Relaxed structures from a DFT study of the step Hf(NMe2)4 → Hf(NMe2)3* + NMe2* on Ru(0001), with a quarter layer of O in hcp hollows (2×2)

They can include metastable forms, forms that only their symmetry keeps from distorting, and reference structures, such as a clean host or a free molecule. Many lattices were held, and may come from another functional. Learned potentials proposed many of the starting structures, and made any amorphous part.

A slab (8 C, 24 H, 1 Hf, 4 N, 4 O and 64 Ru atoms), relaxed in r2SCAN+rVV10 with the first 32 atoms held:
105
Lattice="10.788 0 0 -5.394 9.3427 0 0 0 22" pbc="T T F"
Ru 0 1.557 4.75
Ru 2.697 1.557 4.75
Ru 5.394 1.557 4.75
Ru 8.091 1.557 4.75
Ru -1.348 3.893 4.75
Ru 1.349 3.893 4.75
Ru 4.046 3.893 4.75
Ru 6.743 3.893 4.75
Ru -2.697 6.229 4.75
Ru 0 6.229 4.75
Ru 2.697 6.229 4.75
Ru 5.394 6.229 4.75
Ru -4.045 8.564 4.75
Ru -1.348 8.564 4.75
Ru 1.349 8.564 4.75
Ru 4.046 8.564 4.75
Ru 1.349 0.779 6.876
Ru 4.045 0.779 6.876
Ru 6.743 0.779 6.876
Ru 9.44 0.779 6.876
Ru 0 3.114 6.876
Ru 2.697 3.114 6.876
Ru 5.394 3.114 6.876
Ru 8.091 3.114 6.876
Ru -1.348 5.45 6.876
Ru 1.349 5.45 6.876
Ru 4.046 5.45 6.876
Ru 6.743 5.45 6.876
Ru -2.697 7.786 6.876
Ru 0 7.786 6.876
Ru 2.697 7.786 6.876
Ru 5.394 7.786 6.876
Ru 2.686 1.538 9.005
Ru 8.086 1.546 9.03
Ru 0.004 1.564 8.97
Ru 5.401 1.558 8.971
Ru -1.333 3.897 9.033
Ru 1.325 3.905 9.022
Ru 4.072 3.908 9.016
Ru 6.73 3.891 9.015
Ru -2.674 6.228 8.952
Ru 0.007 6.202 9.015
Ru 2.701 6.219 8.967
Ru 5.392 6.202 8.992
Ru -3.994 8.578 9.005
Ru -1.373 8.556 9.004
Ru 1.379 8.572 9.02
Ru 4.021 8.577 9.016
Ru 4.027 0.766 11.038
Ru 2.703 3.125 11.018
Ru 6.701 5.442 11.032
Ru -0.006 7.775 11.015
Ru 5.395 7.771 10.999
Ru 6.829 0.707 11.106
Ru 9.358 0.724 11.088
Ru 0.008 3.214 11.106
Ru 5.39 3.196 11.103
Ru -1.294 5.428 11.109
Ru 1.262 5.404 11.114
Ru 4.132 5.396 11.11
Ru 2.695 7.87 11.105
Ru 1.437 0.721 11.157
Ru 8.106 3.1 11.186
Ru -2.686 7.882 11.278
O -0.037 1.568 12.234
O 5.41 1.549 12.258
O 2.699 6.213 12.255
O -2.735 6.136 12.461
N -3.452 9.004 12.896
H 5.55 7.753 13.006
H 3.678 0.748 13.451
N 8.217 3.048 13.541
C -4.565 8.405 13.619
H -0.872 4.332 13.722
Hf 6.983 4.776 13.678
H 6.793 1.5 13.849
H 3.419 3.533 13.849
C 2.76 0.36 13.893
H 8.482 0.989 13.981
H -0.536 2.615 13.98
H -5.205 9.177 14.064
C 7.779 1.806 14.195
H 4.846 2.546 14.187
C -1.27 3.406 14.151
H 2.188 1.202 14.307
H -1.417 6.797 14.314
H -4.177 7.736 14.403
C 4.292 3.422 14.527
N 5.123 4.604 14.528
H 3.54 6.016 14.476
H -2.367 9.021 14.708
C 4.401 5.729 15.099
H -1.393 3.548 15.233
H 5.054 6.598 15.21
H 7.75 1.948 15.287
N -2.948 5.728 15.297
C -1.707 6.477 15.319
H 3.899 3.217 15.537
H -0.877 5.882 15.738
H -1.796 7.371 15.958
H 4.022 5.476 16.102
H 6.508 4.847 16.673
C 7.43 5.431 16.66
H -2.582 4.86 17.199
H -3.525 6.355 17.238

A slab (8 C, 24 H, 1 Hf, 4 N, 4 O and 64 Ru atoms), relaxed in rev-vdW-DF2 with the first 32 atoms held:
105
Lattice="10.788 0 0 -5.394 9.3427 0 0 0 22" pbc="T T F"
Ru 0 1.557 4.75
Ru 2.697 1.557 4.75
Ru 5.394 1.557 4.75
Ru 8.091 1.557 4.75
Ru -1.348 3.893 4.75
Ru 1.349 3.893 4.75
Ru 4.046 3.893 4.75
Ru 6.743 3.893 4.75
Ru -2.697 6.229 4.75
Ru 0 6.229 4.75
Ru 2.697 6.229 4.75
Ru 5.394 6.229 4.75
Ru -4.045 8.564 4.75
Ru -1.348 8.564 4.75
Ru 1.349 8.564 4.75
Ru 4.046 8.564 4.75
Ru 1.349 0.779 6.876
Ru 4.045 0.779 6.876
Ru 6.743 0.779 6.876
Ru 9.44 0.779 6.876
Ru 0 3.114 6.876
Ru 2.697 3.114 6.876
Ru 5.394 3.114 6.876
Ru 8.091 3.114 6.876
Ru -1.348 5.45 6.876
Ru 1.349 5.45 6.876
Ru 4.046 5.45 6.876
Ru 6.743 5.45 6.876
Ru -2.697 7.786 6.876
Ru 0 7.786 6.876
Ru 2.697 7.786 6.876
Ru 5.394 7.786 6.876
Ru 2.686 1.542 9.011
Ru 8.086 1.55 9.036
Ru 0.003 1.563 8.979
Ru 5.4 1.558 8.976
Ru -1.337 3.896 9.039
Ru 1.329 3.903 9.025
Ru 4.069 3.907 9.022
Ru 6.734 3.889 9.021
Ru -2.675 6.229 8.962
Ru 0.006 6.207 9.021
Ru 2.701 6.22 8.976
Ru 5.391 6.205 8.999
Ru -3.997 8.577 9.012
Ru -1.37 8.554 9.011
Ru 1.375 8.571 9.026
Ru 4.023 8.577 9.021
Ru 2.703 3.124 11.036
Ru 6.706 5.446 11.043
Ru -0.006 7.776 11.035
Ru 5.392 7.769 11.014
Ru 6.822 0.711 11.118
Ru 9.361 0.727 11.099
Ru 4.031 0.769 11.051
Ru 0.01 3.21 11.114
Ru 5.391 3.19 11.118
Ru -1.298 5.431 11.121
Ru 1.268 5.407 11.126
Ru 4.129 5.398 11.125
Ru 2.694 7.866 11.119
Ru 1.436 0.723 11.171
Ru 8.105 3.098 11.213
Ru -2.688 7.878 11.291
O 5.41 1.549 12.292
O -0.036 1.569 12.26
O 2.699 6.217 12.288
O -2.729 6.138 12.483
N -3.457 9.003 12.914
H 5.517 7.77 13.017
H 3.689 0.74 13.47
N 8.214 3.034 13.573
C -4.576 8.407 13.639
H -0.853 4.309 13.731
Hf 6.968 4.77 13.695
C 2.762 0.355 13.915
H 6.776 1.486 13.894
H 3.404 3.511 13.893
H 8.475 0.96 14.002
H -0.534 2.581 14.021
H -5.208 9.189 14.1
C 7.775 1.788 14.229
H 4.853 2.538 14.25
C -1.265 3.39 14.18
H 2.19 1.206 14.335
H -1.396 6.775 14.325
H -4.19 7.718 14.418
H 3.495 6.016 14.509
C 4.284 3.42 14.58
N 5.102 4.616 14.565
H -2.367 9.008 14.736
C 4.368 5.74 15.135
H 5.016 6.623 15.24
H 7.761 1.929 15.331
H -1.388 3.548 15.268
N -2.944 5.72 15.32
C -1.695 6.465 15.339
H 3.89 3.222 15.6
H -0.864 5.865 15.771
H -1.782 7.372 15.975
H 3.992 5.485 16.148
H 6.5 4.845 16.705
C 7.432 5.429 16.689
H -2.576 4.85 17.232
H -3.517 6.363 17.27

A slab (8 C, 24 H, 1 Hf, 4 N, 4 O and 64 Ru atoms), relaxed in PBEsol with the first 32 atoms held:
105
Lattice="10.788 0 0 -5.394 9.3427 0 0 0 22" pbc="T T F"
Ru 0 1.557 4.75
Ru 2.697 1.557 4.75
Ru 5.394 1.557 4.75
Ru 8.091 1.557 4.75
Ru -1.348 3.893 4.75
Ru 1.349 3.893 4.75
Ru 4.046 3.893 4.75
Ru 6.743 3.893 4.75
Ru -2.697 6.229 4.75
Ru 0 6.229 4.75
Ru 2.697 6.229 4.75
Ru 5.394 6.229 4.75
Ru -4.045 8.564 4.75
Ru -1.348 8.564 4.75
Ru 1.349 8.564 4.75
Ru 4.046 8.564 4.75
Ru 1.349 0.779 6.876
Ru 4.045 0.779 6.876
Ru 6.743 0.779 6.876
Ru 9.44 0.779 6.876
Ru 0 3.114 6.876
Ru 2.697 3.114 6.876
Ru 5.394 3.114 6.876
Ru 8.091 3.114 6.876
Ru -1.348 5.45 6.876
Ru 1.349 5.45 6.876
Ru 4.046 5.45 6.876
Ru 6.743 5.45 6.876
Ru -2.697 7.786 6.876
Ru 0 7.786 6.876
Ru 2.697 7.786 6.876
Ru 5.394 7.786 6.876
Ru -2.674 6.228 8.937
Ru 2.688 1.54 8.986
Ru 8.086 1.548 9.01
Ru 0.004 1.564 8.955
Ru 5.401 1.559 8.955
Ru -1.335 3.896 9.013
Ru 1.328 3.904 9
Ru 4.072 3.909 8.996
Ru 6.733 3.889 8.996
Ru 0.007 6.203 8.994
Ru 2.701 6.221 8.953
Ru 5.39 6.203 8.972
Ru -3.995 8.578 8.982
Ru -1.371 8.555 8.988
Ru 1.378 8.572 8.999
Ru 4.023 8.578 8.996
Ru 4.032 0.769 11.009
Ru 2.705 3.126 10.987
Ru 6.703 5.444 10.994
Ru -0.003 7.775 10.983
Ru 5.394 7.772 10.971
Ru 1.437 0.721 11.114
Ru 6.824 0.711 11.068
Ru 9.36 0.727 11.052
Ru 0.012 3.21 11.069
Ru 5.389 3.189 11.071
Ru -1.296 5.43 11.073
Ru 1.266 5.404 11.073
Ru 4.129 5.397 11.073
Ru 2.694 7.869 11.067
Ru 8.106 3.099 11.159
Ru -2.694 7.875 11.217
O 5.412 1.546 12.223
O -0.031 1.565 12.187
O 2.697 6.217 12.206
O -2.727 6.145 12.399
N -3.456 8.983 12.823
H 5.523 7.713 12.907
H 3.679 0.725 13.378
N 8.216 3.041 13.458
C -4.572 8.377 13.524
H -0.867 4.326 13.616
Hf 6.97 4.764 13.605
C 2.772 0.291 13.832
H 6.77 1.509 13.783
H 3.447 3.484 13.771
H 8.466 0.972 13.883
H -0.538 2.598 13.901
H -5.221 9.149 13.982
C 7.775 1.808 14.115
C -1.278 3.401 14.064
H 4.882 2.514 14.175
H -1.384 6.725 14.249
H 2.2 1.108 14.317
H -4.191 7.679 14.305
H 3.537 6.006 14.389
C 4.308 3.402 14.487
N 5.121 4.59 14.485
H -2.316 8.903 14.604
C 4.391 5.713 15.036
H 7.77 1.949 15.218
H -1.402 3.558 15.155
N -2.956 5.707 15.235
H 5.05 6.589 15.164
C -1.705 6.429 15.262
H 3.882 3.213 15.498
H -0.887 5.82 15.712
H -1.782 7.345 15.891
H 3.984 5.46 16.04
H 6.455 4.874 16.604
C 7.412 5.42 16.593
H -2.619 4.804 17.131
H -3.495 6.354 17.186
